First-principles data

compound  space group  case  functional  remark  result
K3Zn2F7  I4/mmm, #139  vacant F site, 2b site (0, 0, 0.5)  DD-RSH-CAM  -  transition level above valence band (+1/-1) 8.39 eV; transition level below conduction band (+1/-1) 2.86 eV
C8H8O2  P21/c  C vacancy  HSE06  -  transition level above valence band (+1/0) 0.07 eV; transition level below conduction band (+1/0) 3.62 eV
K3BAs2  C2/c, #15  vacant B site  HSE06  -  transition level above valence band (+1/0) 0.61 eV; transition level below conduction band (+1/0) 1.50 eV; transition level above valence band (0/-1) 1.29 eV; transition level below conduction band (0/-1) 0.82 eV
RbZn(HSeO3)2Cl  P2/c  N on O's site, site 4g at 0.25 0.45 0.12  HSE06  -  transition level above valence band (+1/0) 0.80 eV; transition level below conduction band (+1/0) 5.10 eV; transition level above valence band (0/-1) 1.56 eV; transition level below conduction band (0/-1) 4.34 eV
SrCa3Ge2  Pmc21, #26  Li substituting for Sr  r2SCAN with HSE06 band edges  -  transition level above valence band (0/-1) 0.01 eV; transition level below conduction band (0/-1) 0.81 eV
iridium disulfide  Pnma, #62  F substituting for S, Wyckoff 4c, x = 0.49, y = 0.25, z = 0.72  HSE06  -  transition level above valence band (+1/0) 0.89 eV; transition level below conduction band (+1/0) 0.24 eV; transition level above valence band (0/-1) 1.07 eV; transition level below conduction band (0/-1) 0.06 eV
MgHgCd2S4  I-42m, #121  Li substituting for Hg  r2SCAN+rVV10 with HSE06 band edges  further charges may be stable  transition level above valence band (0/-1) 0.30 eV; transition level below conduction band (0/-1) 1.92 eV
In2AsP  I-42d, #122  vacant P site  r2SCAN+rVV10 with HSE06 band edges  further charges may be stable  transition level above valence band (+1/-1) 0.69 eV; transition level below conduction band (+1/-1) 0.22 eV
Ag2ZnSiTe4  I-4, #82  N substituting for Te  r2SCAN+rVV10 with HSE06 band edges  -  transition level above valence band (0/-1) 0.04 eV; transition level below conduction band (0/-1) 1.51 eV
Ag2SeO3  P21/c  O vacancy, site 4e at 0.31 0.22 0.81  HSE06  further charges may be stable; From another starting structure this defect rearranged the whole cell, so a lower form exists, its energies are upper limits, and its levels may be wrong  transition level above valence band (+2/+1) 1.08 eV; transition level below conduction band (+2/+1) 2.27 eV; transition level above valence band (+1/0) 1.44 eV; transition level below conduction band (+1/0) 1.90 eV
double perovskite La2ZnPtO6  -  vacant Pt site  r2SCAN with HSE06 band edges  further charges may be stable  transition level above valence band (+2/0) 0.31 eV; transition level below conduction band (+2/0) 3.04 eV; transition level above valence band (0/-3) 0.80 eV; transition level below conduction band (0/-3) 2.55 eV; transition level above valence band (-3/-4) 0.88 eV; transition level below conduction band (-3/-4) 2.46 eV
Mg4ZrN4  P-1  O on N's site, site 2i at 0.35 0.34 0.49  r2SCAN with HSE06 band edges  -  transition level above valence band (+1/0) 2.38 eV; transition level below conduction band (+1/0) 0.03 eV
Sn2TeSe6  C2/m, #12  Fe substituting for Sn  r2SCAN+rVV10 with HSE06 band edges  further charges may be stable  transition level above valence band (0/-1) 0.30 eV; transition level below conduction band (0/-1) 0.29 eV
La3AgO6  P2/m, #10  Eu substituting for La, 2n position, fractional coordinates 0.39, 0.5, 0.23  r2SCAN with HSE06 band edges  further charges may be stable  transition level above valence band (+1/0) 0.63 eV; transition level below conduction band (+1/0) 1.83 eV
BeSiAsP  I212121, #24  Nb substituting for Si  DD-RSH-CAM  -  transition level above valence band (+1/0) 0.42 eV; transition level below conduction band (+1/0) 1.17 eV; transition level above valence band (0/-1) 1.26 eV; transition level below conduction band (0/-1) 0.33 eV
CaPdP2O7  Imma, #74  F substituting for O, 8h position, fractional coordinates 0, 0.06, 0.7  HSE06  -  transition level above valence band (+1/0) 1.39 eV; transition level below conduction band (+1/0) 0.99 eV
MgSn(BO3)2  R-3  O vacancy  HSE06  further charges may be stable  transition level above valence band (+2/0) 2.85 eV; transition level below conduction band (+2/0) 2.99 eV
GaAlTe3  Cc, #9  antisite Te on the Ga sublattice  r2SCAN+rVV10 with HSE06 band edges  -  transition level above valence band (0/-1) 0.61 eV; transition level below conduction band (0/-1) 0.79 eV; transition level above valence band (-1/-2) 1.25 eV; transition level below conduction band (-1/-2) 0.15 eV; transition level above valence band (-2/-3) 1.38 eV; transition level below conduction band (-2/-3) 0.02 eV
HZO  Pc, #7  complex of La substituting for Hf and Y substituting for Zr, compositionally ordered alloy  r2SCAN  -  transition level above valence band (0/-2) 0.26 eV
m-hafnium oxide  -  complex of Sc substituting for Hf and Si substituting for Hf  HSE06  some electrons of Sc_Hf–Si_Hf(-3) may be the host's own  transition level above valence band (-2/-3) 5.30 eV; transition level below conduction band (-2/-3) 0.39 eV
sinoite (disilicon dinitride oxide)  -  P substituting for Si  r2SCAN  -  transition level above valence band (+1/-1) 3.96 eV
Li2MgBr4  Cmmm, #65  native Mg interstitial  HSE06  further charges may be stable  transition level above valence band (+2/+1) 4.58 eV; transition level below conduction band (+2/+1) 1.22 eV; transition level above valence band (+1/0) 4.99 eV; transition level below conduction band (+1/0) 0.81 eV
Ag2SiO3  P212121  Cl on O's site, site 4a at 0.1 0.94 0.96  r2SCAN with HSE06 band edges  -  transition level above valence band (+1/0) 1.93 eV; transition level below conduction band (+1/0) 0.09 eV
perovskite SrHfS3  Pnma  F on S's site, site 4c at 0.48 0.25 0.59  HSE06  -  transition level above valence band (+1/0) 2.32 eV; transition level below conduction band (+1/0) 0.00 eV
K2ZrGe2O7  C2/c, #15  vacant O site, 4e (0, 0.14, 0.25)  DD-RSH-CAM  -  transition level above valence band (+2/0) 4.27 eV; transition level below conduction band (+2/0) 3.69 eV
α-sodium antimony disulfide  -  vacant Na site  HSE06  -  transition level above valence band (0/-1) 0.02 eV; transition level below conduction band (0/-1) 1.56 eV
HfSiO4  I41/amd  N on O's site next to P on Si's site  PBE0  -  transition level above valence band (+2/+1) 1.35 eV; transition level above valence band (+1/0) 2.08 eV; transition level above valence band (0/-2) 6.59 eV
yttrium orthovanadate  I41/amd, #141  Mn substituting for Y  r2SCAN with HSE06 band edges  -  transition level above valence band (+2/+1) 0.68 eV; transition level below conduction band (+2/+1) 3.81 eV; transition level above valence band (+1/0) 1.29 eV; transition level below conduction band (+1/0) 3.20 eV; transition level above valence band (0/-1) 2.13 eV; transition level below conduction band (0/-1) 2.36 eV
scheelite-type ScVO4  I41/a  Si on V's site  r2SCAN with HSE06 band edges  -  transition level above valence band (0/-1) 0.87 eV; transition level below conduction band (0/-1) 3.11 eV
Li2PdO2  Immm, #71  Tm substituting for Pd  r2SCAN with HSE06 band edges  further charges may be stable; 4f levels left out  transition level above valence band (+1/0) 2.11 eV; transition level below conduction band (+1/0) 1.08 eV
C5H5AgClN3O3  P21212, #18  vacant H site, Wyckoff 4c, x = 0.26, y = 0.53, z = 0.7  HSE06  -  transition level above valence band (0/-1) 1.78 eV; transition level below conduction band (0/-1) 1.94 eV
GeSiS3  P21/c, #14  antisite S on the Ge sublattice  r2SCAN+rVV10 with HSE06 band edges  further charges may be stable  transition level above valence band (+2/0) 0.10 eV; transition level below conduction band (+2/0) 2.80 eV; transition level above valence band (0/-4) 1.64 eV; transition level below conduction band (0/-4) 1.26 eV